Simulation summary

- cubic AsNiSe (P213, cubic), (210) slab, terminated by a half-occupied layer of Ni over AsSe: DFT-r2SCAN outer atoms move out from slab middle (Ni) -1.28 Å
- stannite CuZn2GaSe4 (I-42m), (001) surface, ending in half a plane of Zn over 2 Se: DFT-r2SCAN outer atoms move out from slab middle (Zn) -1.26 Å
- cubic Ag2Pd3S (P4132, cubic), (100) slab, terminated by PdAg over PdS: DFT-r2SCAN outer atoms move out from slab middle (Ag) -0.32 Å, outer atoms move out from slab middle (Pd) -0.39 Å
- LaAlSi2 (P-3m1), (0001) surface, ending in Al over Si: DFT-r2SCAN outer atoms move out from slab middle (Al) -0.19 Å